Computed values

When CsAuS (space group Cmcm) is calculated with DFT-HSE06, the average volume per atom is 35.4 Å³ per atom.

We ran rVV10 on BiSeCl (space group P2<sub>1</sub>/m) and found that its average volume per atom is 30.3 Å³ per atom.